Calculated properties

- alpha-As2Te3 [C2/m], interstitial platinum (Pt_{i}), μi = μi(pure element) for every species: r2SCAN+rVV10 with HSE06 band edges (remark: a lower state may be missing; not checked against measurements) defect formation energy at mid-gap 0.30 eV, stable charge state q at midgap EF 0.00 e
- SiC [P63mc], interstitial Li at the C core of the basal 90° Shockley partial, 4H polytype, Burgers vector 1/3⟨1-100⟩, line along ⟨11-20⟩, glide plane (0001), core structure: glide set, with the single-period reconstruction, one defect per 12.3 Å of line: r²SCAN nearest-neighbour distance of Li in the bulk, charge state +1 1.89 angstrom, Löwdin charge of Li in the bulk, charge state +1 0.79 e